First-principles data

missing O atom with H added, near the boundary of amorphous SiO2 on amorphous InGaZnO4 (model 2), z = 0.5 Å into amorphous InGaZnO4, with z = 0 at interface 2 | TASK (remark: one site in one model; the passivant doesn't stay bonded at the defect; includes a wider rearrangement of the stack; the same calculation in HSE06 missed its lab check) | Fermi level above the amorphous InGaZnO4 VBM at which charge states +3 and +1 have equal formation energy 1.39 eV
H2S on 1 ML F-capped Si(111) (one F atop each top Si), molecular adsorbate, areal density 0.87 nm⁻² | RPA@PBEsol//r²SCAN+rVV10 (remark: not checked against measurements; an idealized termination) | adsorbate binding energy E_b (more negative = stronger binding) -0.05 eV